First-principles data

According to DFT-PBE, Cs2SnBr6 (space group Fm-3m) (on the lattice of Cs2SnI6) has a conduction-band effective mass of 0.74 m_0. At the DFT-PBEsol level, In₆P₅As (space group C222, No. 21) shows a conduction-band effective mass of 0.03 m_0.